NbTaSc2Ge2 [P-4m2]
functional: r2SCAN
min. optical phonon freq. at Γ (imag. as negative): 125.6 1/cm

ZnPd3Ca2 [R-3m]
functional: PBEsol
min. optical phonon freq. at Γ (imag. as negative): 77.42 1/cm
ab-plane electron-phonon resistivity at 300 K: 12.27 micro-ohm cm
c-axis ρ_e-ph at 300 K: 6.558 micro-ohm cm
electron-phonon coupling constant λ: 0.158
electron mean free path at 300 K: 20.09 nm